Compound, Case, Theory, Remark, E_des(product) [eV]
α-quartz SiO2(0001) with 9.7 geminal silanols per nm², "etch step (*O)2SiF(OH) + HF(g) + H2O(g) → (*O)SiF2(OH) + *OH + H2O(g) (HF breaking the Si-O back bond, with H2O as the proton's relay), 1.44 nm² cell", ωB97M-V//r2SCAN+rVV10 with a CCSD(T) cluster correction, not checked against measurements; a better way to the gas may need less, 0.53
"Si(111) capped by a monolayer of H, one on each topmost Si", "etch step (*Si)SiCl3 + HCl(g) → *SiH + SiCl4(g) (HCl breaking the last Si-Si back bond; once the site has reacted with 2 HCl), A = 1.15 nm² per surface cell", HSE06-D3(BJ)//r2SCAN+rVV10, not checked against measurements; a better way to the gas may need less; other bonds change too; the product probably lies well above its usual form, 0.47